chalcopyrite MgSnAs₂, (110) surface plane, 10.8 Å film by rSCAN -> E_vac − E_CBM 4.40 eV
magnesium cadmium chloride MgCd₂Cl₆ in P3̄1m, sheet, 2 layers by revPBE+D3(BJ) -> E_vac − E_CBM 3.81 eV